Computed values

Calculations on Al-substituted m-phase Hf$_{0.75}$Zr$_{0.25}$O$_{2}$ (P21/c) with an Al cation fraction of 6.25% and a compensating O-vacancy fraction of 1.56% (no applied stress, one SQS realization with cell contents Hf$_{23}$Zr$_{7}$Al$_{2}$O$_{63}$) with DFT-LDA (remark: not checked against measurements) yield an energy above the polar orthorhombic phase (Pca2_1) of -42.7 meV per formula unit.

With HSE06 on r2SCAN+rVV10 geometries, we obtain for antipolar orthorhombic (Pbca) HfO2 with Sr on 3.12% of the cation sites and Mo on 3.12% of the cation sites (stress-free, one quasi-random Hf30SrMoO64 cell) (remark: not checked against measurements) an energy above the polar orthorhombic phase (Pca2_1) of -12.6 meV per formula unit.

Calculations on La-substituted m-phase Hf$_{0.75}$Zr$_{0.25}$O$_{2}$ (P21/c) with a La cation fraction of 6.25% and a compensating O-vacancy fraction of 1.56% (no applied stress, one SQS realization with cell contents Hf$_{23}$Zr$_{7}$La$_{2}$O$_{63}$) with r2SCAN+rVV10 (remark: not checked against measurements) yield an energy above the polar orthorhombic phase (Pca2_1) of -14.0 meV per formula unit.

Calculations on tetragonal (P42/nmc) ZrO2 with Sc on 6.25% of the cation sites and H on 3.12% of the anion sites (stress-free, one quasi-random Zr30Sc2O62H2 cell) with HSE06 on r2SCAN+rVV10 geometries (remark: the same calculation in r2SCAN+rVV10 missed its lab check) yield an energy above the polar orthorhombic phase (Pca2_1) of 28.6 meV per formula unit.

Calculations on antipolar orthorhombic (Pbca) Hf$_{0.5}$Zr$_{0.5}$O$_{2}$ co-doped with 9.38 cat.% Al and 9.38 cat.% V (no applied stress, one SQS realization with cell contents Hf$_{13}$Zr$_{13}$Al$_{3}$V$_{3}$O$_{64}$) with DFT (PBEsol) (remark: not checked against measurements) yield an energy above the polar orthorhombic phase (Pca2_1) of 31.8 meV per formula unit.

With r2SCAN+rVV10, we obtain for monoclinic ZrO$_{2}$, space group P21/c, with Al on 3.12% and V on 3.12% of cation sites (no applied stress, one SQS realization with cell contents Zr$_{30}$AlVO$_{64}$) (remark: not checked against measurements) an energy above the polar orthorhombic phase (Pca2_1) of -33.7 meV per formula unit.

Calculations on ZrO$_{2}$:Y,H (antipolar Pbca, Y = 6.25% of cations, H = 3.12% of anions) (no applied stress, one SQS realization with cell contents Zr$_{30}$Y$_{2}$O$_{62}$H$_{2}$) with HSE06 on r2SCAN+rVV10 geometries (remark: not checked against measurements) yield an energy above the polar orthorhombic phase (Pca2_1) of -3.9 meV per formula unit.

With DFT-LDA, we obtain for monoclinic HfO$_{2}$, space group P21/c, with Si on 6.25% and Ti on 6.25% of cation sites (no applied stress, one SQS realization with cell contents Hf$_{28}$Si$_{2}$Ti$_{2}$O$_{64}$) (remark: not checked against measurements; the polar phase is strongly distorted; a more distorted form of the stress-free monoclinic phase is lower) an energy above the polar orthorhombic phase (Pca2_1) of -45.4 meV per formula unit.

With DFT (PBEsol), we obtain for ZrO$_{2}$ in the monoclinic P21/c structure, Ca content 3.12% of cation sites, oxygen-vacancy content 1.56% compensating and 3.12% uncompensated, per oxygen site (no applied stress, one SQS realization with cell contents Zr$_{31}$CaO$_{61}$) (remark: not checked against measurements; a structure wasn't relaxed in its final electronic state; sensitive to the k-mesh or electronic state) an energy above the polar orthorhombic phase (Pca2_1) of -41.1 meV per formula unit.

With r2SCAN meta-GGA, we obtain for monoclinic Hf$_{0.5}$Zr$_{0.5}$O$_{2}$, space group P21/c, with Ca on 3.12% and Ta on 6.25% of cation sites (no applied stress, one SQS realization with cell contents Zr$_{15}$Hf$_{14}$Ta$_{2}$CaO$_{64}$) (remark: not checked against measurements) an energy above the polar orthorhombic phase (Pca2_1) of -52.8 meV per formula unit.

With r2SCAN+rVV10, we obtain for monoclinic (P21/c) Hf0.5Zr0.5O2 with Se on 1.56% of the anion sites (stress-free, one quasi-random Hf16Zr16O63Se cell) (remark: not checked against measurements) an energy above the polar orthorhombic phase (Pca2_1) of -45.5 meV per formula unit.

Calculations on antipolar orthorhombic (Pbca) HfO2 with N on 1.56% of the anion sites and H on 1.56% of the anion sites (Hf$_{32}$O$_{62}$NH supercell, zero stress) with r2SCAN meta-GGA (remark: not checked against measurements) yield an energy above the polar orthorhombic phase (Pca2_1) of -14.9 meV per formula unit.

Calculations on tetragonal (P42/nmc) ZrO2 with Y on 12.5% of the cation sites, Ge on 6.25% of the cation sites and compensating vacancies on 3.12% of the O sites (stress-free, one quasi-random Zr26Y4Ge2O62 cell) with r2SCAN+rVV10 (remark: this method missed its lab check; the polar phase is strongly distorted) yield an energy above the polar orthorhombic phase (Pca2_1) of -53.3 meV per formula unit.

Calculations on monoclinic (P21/c) ZrO2 with Ba on 3.12% of the cation sites and W on 3.12% of the cation sites (stress-free, one quasi-random Zr30BaWO64 cell) with r2SCAN+rVV10 (remark: not checked against measurements) yield an energy above the polar orthorhombic phase (Pca2_1) of -23.4 meV per formula unit.

Calculations on (Ba,Nb)-codoped Hf$_{0.5}$Zr$_{0.5}$O$_{2}$ in the non-polar Pbcn phase, with Ba on 6.25% and Nb on 12.5% of cation sites (no applied stress, one SQS realization with cell contents Hf$_{13}$Zr$_{13}$Nb$_{4}$Ba$_{2}$O$_{64}$) with r2SCAN+rVV10 (remark: not checked against measurements) yield an energy above the polar orthorhombic phase (Pca2_1) of 14.0 meV per formula unit.

With DFT-LDA, we obtain for Tb-substituted m-phase HfO$_{2}$ (P21/c) with a Tb cation fraction of 12.5% and a compensating O-vacancy fraction of 3.12% (no applied stress, one SQS realization with cell contents Hf$_{28}$Tb$_{4}$O$_{62}$) (remark: not checked against measurements) an energy above the polar orthorhombic phase (Pca2_1) of -19.4 meV per formula unit.

Calculations on antipolar orthorhombic (Pbca) ZrO2 with Zn on 6.25% of the cation sites and W on 6.25% of the cation sites (stress-free, one quasi-random Zr28Zn2W2O64 cell) with HSE06 on r2SCAN+rVV10 geometries (remark: not checked against measurements) yield an energy above the polar orthorhombic phase (Pca2_1) of 2.4 meV per formula unit.

Calculations on tetragonal ZrO$_{2}$:Sr,W (P42/nmc, 6.25% Sr and 6.25% W relative to all cations) (no applied stress, one SQS realization with cell contents Zr$_{28}$Sr$_{2}$W$_{2}$O$_{64}$) with DFT-LDA (remark: the same calculation in r2SCAN+rVV10 missed its lab check) yield an energy above the polar orthorhombic phase (Pca2_1) of -23.7 meV per formula unit.

Calculations on monoclinic (P21/c) HfO2 with Sc on 12.5% of the cation sites and Mo on 6.25% of the cation sites (stress-free, one quasi-random Hf26Sc4Mo2O64 cell) with DFT-LDA (remark: not checked against measurements) yield an energy above the polar orthorhombic phase (Pca2_1) of -56.9 meV per formula unit.

Calculations on non-polar orthorhombic (Pbcn) ZrO2 with Se on 3.12% of the anion sites (Zr$_{32}$O$_{62}$Se$_{2}$ supercell, zero stress) with HSE06 on r2SCAN+rVV10 geometries (remark: not checked against measurements) yield an energy above the polar orthorhombic phase (Pca2_1) of 6.1 meV per formula unit.

Calculations on tetragonal ZrO$_{2}$:Mg,Ta (P42/nmc, 3.12% Mg and 6.25% Ta relative to all cations) (no applied stress, one SQS realization with cell contents Zr$_{29}$Ta$_{2}$MgO$_{64}$) with DFT (PBEsol) (remark: the same calculation in r2SCAN+rVV10 missed its lab check) yield an energy above the polar orthorhombic phase (Pca2_1) of 26.7 meV per formula unit.

With r2SCAN+rVV10, we obtain for antipolar orthorhombic (Pbca) ZrO2 with Ge on 6.25% of the cation sites and Ce on 6.25% of the cation sites (stress-free, one quasi-random Zr28Ge2Ce2O64 cell) (remark: not checked against measurements) an energy above the polar orthorhombic phase (Pca2_1) of 13.1 meV per formula unit.

Calculations on tetragonal (P42/nmc) ZrO2 with La on 6.25% of the cation sites and Cl on 3.12% of the anion sites (stress-free, one quasi-random Zr30La2O62Cl2 cell) with DFT (PBEsol) (remark: the same calculation in r2SCAN+rVV10 missed its lab check; the tetragonal cell is distorted, and is tetragonal only on average) yield an energy above the polar orthorhombic phase (Pca2_1) of 12.8 meV per formula unit.

With r2SCAN meta-GGA, we obtain for antipolar orthorhombic (Pbca) HfO$_{2}$ co-doped with 6.25 cat.% Ca and 12.5 cat.% Ta (no applied stress, one SQS realization with cell contents Hf$_{26}$Ta$_{4}$Ca$_{2}$O$_{64}$) (remark: not checked against measurements) an energy above the polar orthorhombic phase (Pca2_1) of -11.9 meV per formula unit.

Calculations on antipolar orthorhombic (Pbca) HfO$_{2}$ co-doped with 6.25 cat.% La and 6.25 cat.% P (no applied stress, one SQS realization with cell contents Hf$_{28}$La$_{2}$P$_{2}$O$_{64}$) with DFT-LDA (remark: not checked against measurements; the polar phase is strongly distorted) yield an energy above the polar orthorhombic phase (Pca2_1) of 11.9 meV per formula unit.

With DFT (PBEsol), we obtain for K-substituted m-phase Hf$_{0.5}$Zr$_{0.5}$O$_{2}$ (P21/c) with a K cation fraction of 6.25% and a compensating O-vacancy fraction of 4.69% (no applied stress, one SQS realization with cell contents Hf$_{15}$Zr$_{15}$K$_{2}$O$_{61}$) (remark: not checked against measurements; a more distorted form of the stress-free polar phase is lower) an energy above the polar orthorhombic phase (Pca2_1) of -41.4 meV per formula unit.

With r2SCAN meta-GGA, we obtain for Tb-doped tetragonal (P42/nmc) HfO$_{2}$ with Tb on 6.25% of cation sites and compensating vacancies on 1.56% of O sites (no applied stress, one SQS realization with cell contents Hf$_{30}$Tb$_{2}$O$_{63}$) (remark: the same calculation in r2SCAN+rVV10 missed its lab check; the tetragonal cell has distorted in this method) an energy above the polar orthorhombic phase (Pca2_1) of 38.1 meV per formula unit.

With DFT-LDA, we obtain for non-polar orthorhombic (Pbcn) HfO2 with S on 1.56% of the anion sites (stress-free, Hf32O63S cell) (remark: not checked against measurements) an energy above the polar orthorhombic phase (Pca2_1) of 105.6 meV per formula unit.

Calculations on antipolar orthorhombic (Pbca) HfO$_{2}$ co-doped with 3.12 cat.% Ca and 3.12 cat.% W (no applied stress, one SQS realization with cell contents Hf$_{30}$CaWO$_{64}$) with r2SCAN meta-GGA (remark: not checked against measurements) yield an energy above the polar orthorhombic phase (Pca2_1) of -16.0 meV per formula unit.

Calculations on tetragonal ZrO$_{2}$:Ca,Mo (P42/nmc, 6.25% Ca and 6.25% Mo relative to all cations) (no applied stress, one SQS realization with cell contents Zr$_{28}$Ca$_{2}$Mo$_{2}$O$_{64}$) with DFT-LDA (remark: the same calculation in r2SCAN+rVV10 missed its lab check) yield an energy above the polar orthorhombic phase (Pca2_1) of -23.2 meV per formula unit.

Calculations on non-polar orthorhombic (Pbcn) ZrO2 with Sc on 6.25% of the cation sites and Cl on 3.12% of the anion sites (stress-free, one quasi-random Zr30Sc2O62Cl2 cell) with r2SCAN meta-GGA (remark: not checked against measurements) yield an energy above the polar orthorhombic phase (Pca2_1) of 36.8 meV per formula unit.